First-principles data

We ran PBE+U on monoclinic Co2O5S (C2) and found that its net magnetic moment is 0.00 μB per atom.
When orthorhombic F4MgMn (Cmmm) (uniaxial [010] strain of +1%) is calculated with PBE, the net magnetic moment is 0.83 μB per atom.
We ran WC on tetragonal CoFeGa2 (P4/mmm) (uniaxial [110] strain of -3.6%) and found that its net magnetic moment is 0.10 μB per atom.
We ran PBEsol on LiAg3Ir2O6 (C2/m) (-2% uniaxial strain along [010]) and found that its net magnetic moment is 0.16 μB per atom.
We ran HSE03 on cubic Co3O4 (Fd-3m) and found that its net magnetic moment is 0.00 μB per atom.
When trigonal ordered MnS0.5Se0.5 (P3m1) (+1.6% equibiaxial strain in (10-10), other strain components zero) is calculated with PBE (remark: not the ground state), the net magnetic moment is 2.50 μB per atom.
We ran PBEsol on rhombohedral ordered W0.5Mo0.5Zn6 (R-3m) (-4.5% equibiaxial strain in (0001), other strain components zero) and found that its net magnetic moment is 0.00 μB per atom.
When GeVN2 (R-3m) is calculated with PBEsol, the net magnetic moment is 0.22 μB per atom.
We ran r2SCAN on tetragonal CuNd2O4 (I4/mmm) (+1.5% equibiaxial strain in (001), other strain components zero) and found that its net magnetic moment is 0.82 μB per atom.
We ran LDA on orthorhombic CaMnO3 (Pnma) (remark: not the ground state) and found that its net magnetic moment is 0.59 μB per atom.
We ran PBE on tetragonal CuFeH6K2 (P4/mmm) and found that its net magnetic moment is 0.20 μB per atom.
When calcite-type CFeO3 (↑↓↑↓ spin stacking of (10-10) planes) is calculated with rVV10, the net magnetic moment is 0.00 μB per atom.
We ran PBE on hexagonal CoRu5 (P-6m2) and found that its net magnetic moment is 0.19 μB per atom.
When Ca2RuO4 (Cmce) is calculated with LDA, the net magnetic moment is 0.14 μB per atom.
We ran PBEsol on Nd2HgGeO6 (P4/mmm) and found that its net magnetic moment is 0.67 μB per atom.
We ran PBEsol on a sheet of VHfS2Se2 (+1.5% biaxial strain in its plane) and found that its net magnetic moment is 0.18 μB per atom.
We ran vdW-DF2 on cubic Cr3Si (Fm-3m) (remark: doubtful) and found that its net magnetic moment is 0.44 μB per atom.
We ran r2SCAN on PtMn (P4/mmm) (-1% biaxial strain in the (110) plane) (remark: not the ground state) and found that its net magnetic moment is 2.22 μB per atom.
We ran SCAN on AlVAs2I2 (Cm) and found that its net magnetic moment is 0.17 μB per atom.
When tetragonal FeNiPtW (P4mm) is calculated with WC, the net magnetic moment is 0.82 μB per atom.
In the lab, CrTe (P63/mmc) shows a saturation moment per atom of 1.25 μB. We ran WC on NiAs-type CrTe and found that its net magnetic moment is 1.97 μB per atom.
We ran rSCAN on tetragonal N2VW (P4/mmm) and found that its net magnetic moment is 0.35 μB per atom.
We ran PBEsol on Co3Pt2Cu3 (P4mm) (-3% biaxial strain in the (001) plane, other dimensions held) and found that its net magnetic moment is 0.68 μB per atom.
We ran SCAN on NaTiSi2O6 (C2/c) and found that its net magnetic moment is 0.10 μB per atom.